Q: What does HSE06 give for Nb3WAl2 (P4/mmm, no. 123)?
A: The density of states within about 0.4 eV of the Fermi level is 0.572 states/eV per atom and the highest zone-centre vibration of the computed cell is 334.5 cm⁻¹.

Q: What does LDA give for LaNi2AsN (Cmcm, no. 63)?
A: The density of states within about 0.4 eV of the Fermi level is 0.693 states/eV per atom.